Relaxed structures from a DFT study of these cases:
- P on Si's site with added H near the interface of nitrided SiO2 on the polar faces of 4H-SiC
- P on Si's site near the interface of nitrided SiO2 on the polar faces of 4H-SiC

They can include metastable forms and reference structures, such as a clean host or a free molecule. Learned potentials proposed many of the starting structures, and made any amorphous part.

A periodic cell (C83H4N13O62PSi121), relaxed in r2SCAN:
284
Lattice="11.0972 0 0 -0.4268 11.089 0 -0.4669 -0.38 26.8402" pbc="T T T"
C 7.986 0.7 0.547
C 2.026 2.059 0.711
C 3.286 7.289 0.696
C 0.208 7.948 0.689
C 10.128 2.938 0.796
C 6.34 6.514 0.761
N 5.007 1.374 0.917
C 1.214 5.058 0.863
N 8.376 8.784 0.893
N 5.407 9.563 0.869
N 2.45 10.252 0.938
N 10.543 10.97 0.901
N 7.09 3.605 0.968
N 4.192 4.284 0.97
N 9.249 5.823 1.006
Si 9.729 1.135 1.312
Si 5.027 7.85 1.286
Si 1.994 8.554 1.332
Si 10.047 9.287 1.302
Si 7.104 10.005 1.258
Si 1.576 0.325 1.361
Si 6.679 1.901 1.351
Si 3.76 2.586 1.355
Si 0.762 3.333 1.425
Si 8.772 4.134 1.428
Si 5.839 4.774 1.44
Si 2.943 5.515 1.427
Si 8.049 7.074 1.41
Si 4.14 10.756 1.359
Si -0.159 6.249 1.47
C 9.684 1.133 3.217
C 6.708 1.854 3.245
C 3.716 2.586 3.248
C 4.993 7.77 3.202
C 1.992 8.502 3.226
C 10.127 9.237 3.218
C 7.13 10.026 3.189
C 4.143 10.731 3.249
C 1.577 0.381 3.252
C 0.745 3.335 3.29
C 8.824 4.085 3.292
C 5.852 4.825 3.307
C 2.881 5.564 3.292
C -0.12 6.285 3.319
C 7.981 7.054 3.285
Si 8.839 10.486 3.849
Si 6.277 0.137 3.878
Si 3.289 0.868 3.884
Si 0.3 1.611 3.893
Si 8.405 2.352 3.889
Si 5.423 3.086 3.9
Si 2.459 3.824 3.901
Si 10.539 4.557 3.919
Si 7.554 5.325 3.925
Si 4.578 6.06 3.917
Si 1.591 6.793 3.907
Si 9.693 7.534 3.92
Si 6.7 8.294 3.864
Si 3.71 9.004 3.863
Si 0.723 9.742 3.877
C 6.277 0.134 5.783
C 3.295 0.866 5.786
C 0.304 1.63 5.786
C 8.407 2.346 5.786
C 5.43 3.086 5.801
C 2.48 3.81 5.769
C 10.513 4.556 5.785
C 7.55 5.321 5.808
C 4.564 6.058 5.802
C 1.593 6.824 5.78
C 9.699 7.528 5.805
C 6.696 8.279 5.774
C 3.715 9.004 5.774
C 0.729 9.751 5.787
C 8.839 10.481 5.758
Si 1.578 0.393 6.379
Si 9.697 1.115 6.387
Si 6.707 1.854 6.413
Si 3.722 2.59 6.389
Si 0.762 3.401 6.426
Si 8.826 4.08 6.401
Si 5.84 4.828 6.419
Si 2.825 5.55 6.44
Si -0.093 6.268 6.438
Si 7.987 7.047 6.416
Si 4.992 7.774 6.414
Si 2.01 8.52 6.416
Si 10.119 9.252 6.409
Si 7.131 9.995 6.402
Si 4.146 10.722 6.406
H 1.161 5.031 7.096
C 1.605 0.412 8.301
C 9.68 1.101 8.275
C 6.695 1.864 8.309
C 3.675 2.582 8.31
C 0.777 3.232 8.343
C 8.847 4.084 8.283
C 5.854 4.807 8.314
C 2.936 5.583 8.329
C -0.166 6.34 8.324
C 7.975 7.045 8.316
C 4.998 7.785 8.312
C 2.004 8.521 8.324
C 10.128 9.276 8.309
C 7.129 9.995 8.303
C 4.144 10.725 8.311
Si 1.181 5.102 8.79
Si -0.131 -0.096 8.943
Si 7.979 0.625 8.935
Si 4.998 1.351 8.947
P 2.03 2.067 8.896
Si 10.089 2.814 8.883
Si 7.141 3.591 8.938
Si 9.264 5.813 8.943
Si 6.269 6.547 8.945
Si 8.415 8.773 8.941
Si 5.429 9.492 8.947
Si 4.15 4.344 8.967
Si 3.301 7.291 8.967
Si 0.288 8.03 8.963
Si 2.447 10.229 8.962
C 2.042 2.079 10.699
C 10.081 2.838 10.728
C 1.168 5.118 10.718
C -0.11 -0.091 10.846
C 7.989 0.635 10.836
C 4.994 1.365 10.838
C 7.138 3.598 10.835
C 9.268 5.803 10.846
C 6.274 6.547 10.846
C 8.416 8.782 10.839
C 4.151 4.33 10.868
C 3.282 7.282 10.875
C 0.283 8.03 10.872
C 5.417 9.487 10.852
C 2.428 10.236 10.871
Si 0.723 3.369 11.134
Si 9.707 1.149 11.449
Si 6.705 1.876 11.448
Si 8.862 4.07 11.447
Si 7.99 7.049 11.446
Si 1.587 0.386 11.503
Si 3.721 2.608 11.463
Si 5.87 4.826 11.487
Si 2.834 5.546 11.483
Si -0.112 6.277 11.478
Si 4.988 7.754 11.503
Si 1.986 8.498 11.499
Si 10.118 9.281 11.485
Si 7.122 10 11.463
Si 4.146 10.725 11.473
C 0.751 3.32 12.861
C 9.728 1.172 13.346
C 6.687 1.885 13.318
C 8 7.061 13.312
C 3.688 2.608 13.367
C 8.906 4.051 13.366
C 5.909 4.834 13.402
C 2.828 5.506 13.431
C -0.122 6.253 13.444
C 4.972 7.726 13.427
C 1.972 8.49 13.384
C 10.114 9.315 13.396
C 7.113 10.011 13.352
C 4.141 10.714 13.361
C 1.597 0.421 13.487
Si 0.362 1.841 13.896
Si 8.409 2.362 13.938
Si 2.218 3.74 13.888
Si -0.365 4.383 13.891
Si 7.667 5.333 13.936
Si 3.688 8.985 13.942
Si 6.259 0.161 13.957
Si 3.338 0.888 14.011
Si 5.426 3.13 13.995
Si 9.681 7.582 13.964
Si 6.702 8.266 13.985
Si 8.806 10.555 13.958
Si 4.553 5.966 14.062
Si 1.57 6.734 14.091
Si 0.72 9.745 14.078
C 0.741 3.302 15.186
H 6.713 8.265 15.466
O 3.636 0.973 15.637
O 8.389 2.195 15.578
O 7.957 5.454 15.551
O 3.492 8.952 15.567
O 8.554 10.742 15.594
N 6.301 0.413 15.701
O 4.552 5.685 15.704
N 9.51 7.779 15.677
N 5.37 3.107 15.756
N 0.739 9.439 15.828
N 1.638 6.804 15.871
Si 7.923 0.757 16.207
Si 5.055 1.468 16.302
H 0.721 3.279 16.275
Si 2.137 8.447 16.305
Si 8.994 6.323 16.442
Si 5.012 4.5 16.739
O 10.366 5.449 16.709
Si -0.62 8.783 16.708
Si 0.617 6.264 17.188
O 6.129 5.173 17.717
O 0.035 7.693 17.733
O 7.916 0.872 17.785
O 3.917 3.936 17.838
O 8.23 6.775 17.764
O 2.595 8.432 17.833
O 9.757 9.695 17.835
O 4.904 1.521 17.919
Si 6.879 6.35 18.531
O 1.166 5.663 18.615
O 5.96 7.676 18.694
O 0.286 0.651 18.829
Si 3.997 2.596 18.763
O 2.515 1.996 18.977
Si 10.011 10.474 19.225
Si 7.622 0.387 19.29
O 6.029 10.341 19.333
Si 2.471 8.859 19.372
O 2.082 10.428 19.388
Si 1.723 0.745 19.579
Si 5.539 8.836 19.749
O 9.006 -0.238 19.801
O 7.437 5.808 19.94
Si 0.685 6.379 20.033
O 3.95 8.774 20.005
O 7.41 1.738 20.148
O 10.143 6.218 20.119
O 1.433 7.84 20.102
O 4.631 2.814 20.224
O -0.375 9.808 20.561
Si 8.806 5.522 20.758
O 8.93 3.894 20.873
O 6.234 8.442 21.147
O 1.409 0.868 21.178
Si 7.92 2.711 21.351
O 1.193 5.652 21.394
Si 5.129 2.619 21.747
Si 0.207 10.671 21.833
O 6.549 3.387 21.914
O 5.438 1.074 22.153
O 8.572 6.143 22.221
O 7.589 10.427 22.162
O 8.654 1.834 22.503
Si 6.602 9.203 22.508
O 10.521 0.034 22.778
O 3.983 3.12 22.753
O 1.264 9.902 22.793
Si 8.967 0.324 23.006
Si 1.293 5.782 22.999
O 5.301 9.806 23.246
O 2.347 6.923 23.442
Si 5.277 0.237 23.531
Si 7.728 6.61 23.497
O 7.333 8.164 23.46
O 1.831 4.373 23.55
O 6.396 5.703 23.667
O -0.1 6.127 23.733
O 3.715 0.23 23.862
Si 3.183 3.661 24.04
Si 2.035 10.358 24.153
O 8.619 0.005 24.573
O 4.591 7.317 24.692
O 6.138 0.864 24.774
O 4.199 4.679 24.782
Si 5.297 5.86 24.832
O 8.635 6.533 24.812
Si 2.993 7.525 24.789
O 2.577 9.061 24.927
O 1.501 0.13 25.118
O 2.647 2.531 25.066
Si 10.125 6.049 25.096
O -0.057 2.156 25.203
O 8.267 2.363 25.345
Si 7.598 0.862 25.515
O 9.979 4.465 25.456
Si 1.42 1.65 25.677
Si 9.732 2.908 25.818
O 2.526 6.705 26.118
O -0.289 7.145 26.119
O 6.13 5.862 26.21
H 0.791 4.686 26.613

A periodic cell (C83H4N13O62PSi121, charge +2), relaxed in HSE06:
284
Lattice="11.0972 0 0 -0.4268 11.089 0 -0.4669 -0.38 26.8402" pbc="T T T"
C 7.979 0.693 0.557
C 2.02 2.053 0.724
C 3.276 7.285 0.698
C 0.193 7.937 0.686
C 10.118 2.931 0.812
C 6.329 6.507 0.757
N 4.998 1.369 0.946
C 1.204 5.051 0.883
N 8.364 8.78 0.913
N 5.397 9.561 0.89
N 10.534 10.962 0.921
N 7.085 3.599 0.997
N 4.183 4.277 1
N 9.235 5.814 1.033
N 2.441 10.243 0.963
Si 9.717 1.126 1.311
Si 5.018 7.848 1.279
Si 1.98 8.546 1.33
Si 10.037 9.28 1.302
Si 7.095 10.003 1.261
Si 1.567 0.318 1.36
Si 6.675 1.891 1.357
Si 3.75 2.578 1.361
Si 0.752 3.32 1.422
Si 8.766 4.126 1.439
Si 5.835 4.769 1.441
Si 2.936 5.51 1.426
Si 8.035 7.069 1.41
Si 4.131 10.75 1.369
Si -0.176 6.241 1.467
C 9.671 1.124 3.224
C 4.983 7.768 3.205
C 1.98 8.496 3.237
C 10.117 9.231 3.225
C 7.118 10.021 3.198
C 1.568 0.371 3.261
C 6.699 1.848 3.257
C 3.706 2.578 3.267
C 0.731 3.322 3.298
C 8.821 4.079 3.315
C 5.848 4.817 3.317
C 2.869 5.557 3.314
C -0.137 6.279 3.328
C 7.966 7.049 3.292
C 4.133 10.725 3.263
Si 8.826 10.478 3.847
Si 6.268 0.131 3.881
Si 3.278 0.857 3.887
Si 0.284 1.591 3.876
Si 8.396 2.343 3.892
Si 5.417 3.078 3.898
Si 2.439 3.803 3.877
Si 10.536 4.55 3.92
Si 7.549 5.321 3.925
Si 4.585 6.061 3.882
Si 1.565 6.794 3.879
Si 9.674 7.533 3.906
Si 6.689 8.293 3.861
Si 3.7 8.999 3.86
Si 0.71 9.736 3.876
C 6.267 0.129 5.788
C 3.282 0.866 5.792
C 0.286 1.594 5.777
C 8.4 2.342 5.791
C 5.417 3.081 5.803
C 2.427 3.8 5.784
C 10.543 4.556 5.814
C 7.544 5.316 5.813
C 4.563 6.054 5.79
C 1.556 6.802 5.79
C 9.675 7.532 5.799
C 6.682 8.272 5.778
C 3.701 8.998 5.777
C 0.721 9.735 5.792
C 8.826 10.469 5.759
Si 2.813 5.541 6.176
Si 1.575 0.374 6.381
Si 9.673 1.097 6.388
Si 6.699 1.846 6.416
Si 3.72 2.582 6.397
Si 0.717 3.308 6.382
Si 8.821 4.072 6.404
Si 5.847 4.804 6.418
Si -0.155 6.298 6.401
Si 7.966 7.043 6.42
Si 4.985 7.792 6.415
Si 2.007 8.521 6.425
Si 10.107 9.254 6.411
Si 7.121 9.99 6.406
Si 4.139 10.721 6.409
H 3.711 5.867 7.616
C 1.596 0.426 8.297
C 9.684 1.1 8.271
C 6.691 1.861 8.308
C 3.673 2.578 8.311
C 0.792 3.294 8.293
C 8.839 4.082 8.277
C 5.836 4.804 8.316
C -0.124 6.299 8.277
C 7.981 7.038 8.315
C 4.984 7.772 8.318
C 1.999 8.526 8.329
C 10.127 9.263 8.306
C 7.126 9.99 8.302
C 4.138 10.719 8.311
C 2.934 5.582 8.36
Si -0.134 -0.101 8.949
Si 7.977 0.623 8.94
P 2.035 2.074 8.89
Si 10.082 2.82 8.874
Si 7.138 3.583 8.944
Si 1.162 5.101 8.871
Si 9.268 5.799 8.939
Si 8.412 8.771 8.947
Si 5.002 1.339 8.954
Si 4.175 4.286 9.026
Si 6.273 6.542 8.961
Si 3.292 7.355 9.038
Si 0.29 8.025 8.962
Si 5.428 9.493 8.955
Si 2.442 10.244 8.973
C 2.04 2.078 10.68
C 10.087 2.836 10.71
C 1.19 5.117 10.72
C -0.11 -0.095 10.839
C 7.989 0.634 10.83
C 4.991 1.363 10.835
C 7.142 3.597 10.83
C 9.28 5.8 10.831
C 6.276 6.543 10.848
C 8.416 8.78 10.833
C 5.416 9.483 10.849
C 4.157 4.323 10.889
C 3.284 7.284 10.901
C 0.282 8.021 10.86
C 2.425 10.235 10.868
Si 0.723 3.353 11.131
Si 9.707 1.145 11.446
Si 8.868 4.066 11.445
Si 7.997 7.049 11.445
Si 1.582 0.383 11.508
Si 6.705 1.873 11.451
Si 3.719 2.596 11.478
Si 5.884 4.823 11.505
Si 2.852 5.545 11.517
Si -0.115 6.284 11.492
Si 5 7.757 11.524
Si 1.978 8.504 11.513
Si 10.115 9.28 11.487
Si 7.123 10 11.465
Si 4.146 10.722 11.478
C 0.755 3.325 12.848
C 9.731 1.173 13.331
C 6.686 1.886 13.309
C 8.005 7.059 13.3
C 7.112 10.011 13.341
C 3.685 2.606 13.364
C 8.912 4.048 13.35
C 5.914 4.831 13.402
C 2.829 5.502 13.432
C -0.117 6.25 13.431
C 4.976 7.723 13.43
C 1.969 8.489 13.378
C 10.114 9.315 13.383
C 4.14 10.711 13.354
C 1.595 0.422 13.475
Si 0.361 1.842 13.882
Si 8.41 2.358 13.931
Si 2.216 3.736 13.886
Si -0.364 4.381 13.886
Si 7.677 5.333 13.932
Si 3.686 8.984 13.943
Si 6.259 0.163 13.956
Si 3.339 0.885 14.009
Si 5.427 3.126 14.002
Si 9.682 7.583 13.963
Si 6.71 8.266 13.983
Si 8.803 10.556 13.952
Si 4.559 5.96 14.072
Si 1.57 6.736 14.098
Si 0.717 9.742 14.077
C 0.738 3.297 15.163
O 7.978 5.452 15.533
H 6.729 8.263 15.46
O 3.639 0.971 15.623
O 8.391 2.192 15.561
O 3.482 8.949 15.556
O 8.548 10.748 15.576
N 6.3 0.419 15.687
N 5.366 3.104 15.749
O 4.545 5.668 15.698
N 9.51 7.78 15.665
N 0.735 9.433 15.809
N 1.638 6.803 15.86
Si 7.921 0.76 16.203
H 0.716 3.268 16.25
Si 5.053 1.467 16.301
Si 2.129 8.446 16.302
Si 9.004 6.321 16.437
Si 5.016 4.495 16.75
O 10.379 5.448 16.676
Si -0.62 8.784 16.702
Si 0.619 6.26 17.186
O 6.138 5.179 17.699
O 8.234 6.768 17.748
O 0.033 7.688 17.711
O 7.907 0.874 17.774
O 3.928 3.928 17.843
O 2.58 8.438 17.822
O 9.779 9.703 17.822
O 4.899 1.519 17.908
Si 6.887 6.347 18.529
O 1.16 5.659 18.605
O 5.972 7.67 18.693
O 0.285 0.655 18.83
Si 3.994 2.585 18.768
O 2.514 1.985 18.964
Si 10.017 10.477 19.222
Si 7.619 0.375 19.279
O 6.028 10.332 19.309
Si 2.467 8.856 19.366
O 2.074 10.421 19.387
Si 1.722 0.74 19.578
Si 5.538 8.833 19.738
O 9 -0.258 19.774
O 7.452 5.798 19.927
Si 0.686 6.371 20.032
O 3.95 8.765 19.98
O 7.412 1.717 20.145
O 10.15 6.198 20.123
O 1.428 7.833 20.084
O 4.621 2.789 20.229
O -0.377 9.82 20.563
Si 8.812 5.5 20.753
O 8.927 3.874 20.859
O 6.22 8.455 21.143
O 1.416 0.869 21.175
Si 7.918 2.697 21.342
O 1.199 5.658 21.397
Si 5.129 2.606 21.749
Si 0.208 10.682 21.832
O 6.548 3.372 21.901
O 5.431 1.067 22.173
O 8.569 6.107 22.221
O 7.609 10.414 22.164
O 8.644 1.83 22.506
Si 6.612 9.2 22.502
O 10.528 0.051 22.78
O 3.994 3.116 22.763
O 1.257 9.915 22.802
Si 8.973 0.324 23.001
Si 1.298 5.769 22.998
O 5.327 9.805 23.265
O 7.343 8.148 23.439
Si 5.28 0.225 23.543
O 1.835 4.358 23.541
Si 7.728 6.597 23.485
O 2.35 6.902 23.461
O 6.391 5.704 23.683
O -0.087 6.109 23.751
O 3.725 0.201 23.895
Si 3.187 3.657 24.036
Si 2.029 10.349 24.161
O 8.623 0.014 24.573
O 4.579 7.313 24.735
O 6.132 0.856 24.795
O 4.19 4.679 24.793
Si 5.288 5.857 24.837
O 8.634 6.524 24.805
Si 2.982 7.517 24.8
O 2.541 9.043 24.943
O 1.508 0.129 25.139
O 2.646 2.539 25.082
Si 10.12 6.043 25.093
O -0.057 2.162 25.23
O 8.262 2.364 25.372
Si 7.597 0.86 25.504
O 9.976 4.47 25.498
Si 1.424 1.651 25.673
Si 9.727 2.909 25.825
O 2.516 6.706 26.144
O -0.309 7.13 26.142
O 6.11 5.847 26.228
H 0.777 4.68 26.633

A periodic cell (C83H4N13O62PSi121, charge +2), relaxed in HSE06:
284
Lattice="11.0972 0 0 -0.4268 11.089 0 -0.4669 -0.38 26.8402" pbc="T T T"
C 7.987 0.698 0.545
C 2.032 2.062 0.738
C 6.339 6.518 0.746
C 3.285 7.293 0.686
C 0.201 7.943 0.686
C 10.122 2.937 0.805
C 1.21 5.059 0.874
N 8.372 8.785 0.908
N 5.407 9.566 0.875
N 10.536 10.967 0.906
N 4.998 1.383 0.967
N 7.096 3.608 0.987
N 4.19 4.271 1.022
N 9.245 5.822 1.034
N 2.447 10.246 0.955
Si 1.566 0.315 1.341
Si 9.724 1.133 1.304
Si 6.694 1.899 1.339
Si 5.027 7.853 1.276
Si 1.986 8.546 1.334
Si 10.043 9.284 1.3
Si 7.105 10.008 1.254
Si 3.757 2.586 1.37
Si 0.751 3.332 1.413
Si 8.778 4.136 1.438
Si 5.85 4.785 1.427
Si 2.94 5.528 1.415
Si 8.045 7.077 1.411
Si 4.139 10.745 1.353
Si -0.165 6.25 1.475
C 1.558 0.369 3.236
C 9.684 1.13 3.218
C 6.728 1.845 3.232
C 4.995 7.772 3.201
C 1.988 8.502 3.241
C 10.122 9.237 3.221
C 7.128 10.028 3.191
C 4.152 10.714 3.239
C 0.725 3.333 3.283
C 8.828 4.087 3.314
C 5.867 4.848 3.294
C 2.88 5.589 3.284
C -0.122 6.287 3.334
C 7.979 7.06 3.291
C 3.714 2.591 3.373
Si 3.264 0.783 3.832
Si 5.513 3.114 3.845
Si 8.835 10.483 3.848
Si 6.281 0.134 3.874
Si 0.292 1.601 3.874
Si 8.418 2.349 3.893
Si 2.392 3.892 3.855
Si 10.537 4.564 3.931
Si 7.565 5.338 3.929
Si 4.586 6.07 3.902
Si 1.583 6.799 3.915
Si 9.687 7.539 3.914
Si 6.698 8.299 3.864
Si 3.71 8.992 3.865
Si 0.712 9.733 3.879
C 3.277 0.825 5.736
Si 3.722 2.585 5.67
C 5.466 3.102 5.744
C 2.421 3.861 5.75
C 6.272 0.137 5.779
C 0.296 1.606 5.774
C 8.405 2.348 5.791
C 10.554 4.561 5.822
C 7.553 5.322 5.814
C 4.579 6.063 5.793
C 1.59 6.792 5.809
C 9.689 7.535 5.803
C 6.693 8.282 5.775
C 3.711 9.004 5.778
C 0.726 9.746 5.791
C 8.833 10.478 5.758
Si 1.571 0.384 6.388
Si 9.679 1.105 6.394
Si 6.703 1.848 6.418
Si 0.736 3.319 6.396
Si 8.829 4.081 6.413
Si 5.844 4.833 6.427
Si 2.885 5.575 6.419
Si -0.127 6.304 6.418
Si 7.978 7.051 6.425
Si 4.996 7.787 6.422
Si 2.009 8.519 6.429
Si 10.113 9.258 6.417
Si 7.128 9.995 6.408
Si 4.151 10.722 6.412
H 3.691 2.763 7.461
C 1.6 0.435 8.302
C 9.68 1.105 8.274
C 6.681 1.872 8.307
C 0.784 3.293 8.309
C 8.833 4.087 8.284
C 5.831 4.808 8.317
C 2.88 5.565 8.3
C -0.13 6.299 8.293
C 7.981 7.045 8.316
C 4.989 7.78 8.312
C 1.998 8.531 8.325
C 10.126 9.269 8.309
C 7.122 9.998 8.301
C 4.134 10.736 8.31
C 3.666 2.603 8.525
Si 7.973 0.629 8.942
P 1.999 2.078 8.94
Si 10.077 2.826 8.882
Si 1.176 5.111 8.913
Si 9.267 5.807 8.946
Si 8.409 8.777 8.949
Si -0.138 -0.099 8.954
Si 5.01 1.339 8.994
Si 7.128 3.595 8.952
Si 4.141 4.383 9.038
Si 6.27 6.55 8.955
Si 3.286 7.296 8.969
Si 0.29 8.024 8.965
Si 5.42 9.494 8.955
Si 2.441 10.241 8.977
C 2.018 2.08 10.719
C 10.075 2.841 10.719
C -0.117 -0.09 10.844
C 7.981 0.641 10.832
C 7.13 3.604 10.839
C 1.165 5.119 10.761
C 9.268 5.807 10.839
C 6.271 6.551 10.844
C 8.408 8.787 10.835
C 5.406 9.49 10.848
C 4.989 1.366 10.863
C 4.145 4.355 10.908
C 3.273 7.279 10.868
C 0.274 8.025 10.864
C 2.418 10.242 10.873
Si 0.704 3.363 11.162
Si 7.986 7.056 11.447
Si 1.573 0.384 11.527
Si 9.699 1.149 11.453
Si 6.701 1.881 11.465
Si 3.713 2.615 11.487
Si 8.856 4.074 11.454
Si 5.872 4.837 11.513
Si 2.836 5.56 11.531
Si -0.129 6.288 11.508
Si 4.982 7.757 11.508
Si 1.977 8.5 11.501
Si 10.108 9.283 11.489
Si 7.113 10.005 11.466
Si 4.138 10.725 11.49
C 0.74 3.326 12.875
C 9.722 1.177 13.339
C 6.681 1.892 13.321
C 7.995 7.066 13.303
C 7.103 10.017 13.343
C 3.677 2.616 13.374
C 8.902 4.054 13.36
C 5.908 4.84 13.41
C 2.817 5.511 13.448
C -0.131 6.257 13.447
C 4.963 7.727 13.42
C 1.962 8.491 13.374
C 10.106 9.32 13.387
C 4.132 10.715 13.364
C 1.587 0.425 13.488
Si 0.351 1.844 13.903
Si 8.403 2.364 13.94
Si 2.206 3.743 13.901
Si -0.376 4.388 13.906
Si 7.667 5.341 13.939
Si 3.677 8.986 13.942
Si 6.251 0.168 13.962
Si 3.332 0.891 14.018
Si 5.421 3.136 14.008
Si 9.672 7.59 13.969
Si 6.696 8.27 13.979
Si 8.794 10.56 13.955
Si 4.55 5.969 14.077
Si 1.56 6.743 14.104
Si 0.712 9.744 14.078
C 0.728 3.301 15.186
O 7.97 5.463 15.54
H 6.708 8.268 15.456
O 3.635 0.979 15.631
O 8.388 2.197 15.57
O 3.477 8.948 15.556
O 8.54 10.749 15.579
N 6.294 0.425 15.694
O 4.545 5.681 15.705
N 9.501 7.791 15.672
N 5.362 3.113 15.756
N 0.731 9.437 15.812
N 1.631 6.811 15.868
Si 7.916 0.764 16.206
Si 5.049 1.476 16.306
H 0.709 3.274 16.273
Si 2.124 8.452 16.304
Si 8.997 6.332 16.443
O 10.371 5.457 16.685
Si -0.624 8.791 16.705
Si 5.013 4.506 16.753
Si 0.612 6.269 17.189
O 6.136 5.184 17.708
O 0.027 7.696 17.719
O 7.905 0.877 17.778
O 3.925 3.941 17.848
O 8.23 6.778 17.757
O 2.576 8.452 17.825
O 9.777 9.715 17.826
O 4.898 1.53 17.915
Si 6.884 6.353 18.534
O 1.16 5.668 18.608
O 5.968 7.676 18.699
O 0.287 0.666 18.832
Si 3.994 2.598 18.77
O 2.515 1.999 18.971
Si 10.018 10.488 19.223
Si 7.621 0.383 19.283
O 6.031 10.338 19.32
Si 2.466 8.867 19.369
O 2.075 10.433 19.395
Si 1.723 0.752 19.581
Si 5.536 8.839 19.742
O 9.004 -0.242 19.781
O 7.451 5.807 19.934
Si 0.688 6.381 20.032
O 3.948 8.776 19.984
O 7.411 1.728 20.145
O 10.152 6.209 20.123
O 1.429 7.843 20.09
O 4.621 2.806 20.232
O -0.374 9.831 20.564
Si 8.816 5.511 20.751
O 8.933 3.885 20.86
O 6.214 8.458 21.149
O 1.416 0.883 21.178
Si 7.923 2.708 21.339
O 1.202 5.664 21.396
Si 5.136 2.621 21.747
Si 0.21 10.693 21.83
O 6.555 3.385 21.902
O 5.438 1.081 22.172
O 8.581 6.12 22.221
O 7.607 10.422 22.158
O 8.647 1.838 22.503
Si 6.612 9.209 22.502
O 10.53 0.058 22.781
O 4.007 3.131 22.771
O 1.26 9.931 22.806
Si 8.974 0.331 22.991
Si 1.305 5.781 22.995
O 5.331 9.818 23.268
O 7.348 8.161 23.441
Si 5.285 0.24 23.54
O 1.848 4.376 23.547
Si 7.737 6.611 23.481
O 2.354 6.92 23.453
O 6.401 5.716 23.675
O -0.078 6.119 23.753
O 3.729 0.222 23.892
Si 3.201 3.675 24.041
Si 2.037 10.366 24.159
O 8.625 0.017 24.564
O 4.587 7.327 24.721
O 6.136 0.869 24.796
O 4.204 4.693 24.803
Si 5.3 5.875 24.828
O 8.642 6.538 24.804
Si 2.991 7.534 24.789
O 2.555 9.061 24.938
O 1.524 0.145 25.149
O 2.663 2.559 25.092
Si 10.126 6.054 25.091
O -0.038 2.177 25.241
O 8.273 2.368 25.362
Si 7.605 0.866 25.494
O 9.978 4.479 25.492
Si 1.443 1.668 25.678
Si 9.734 2.918 25.819
O 2.524 6.724 26.133
O -0.301 7.137 26.144
O 6.129 5.875 26.217
H 0.775 4.692 26.624
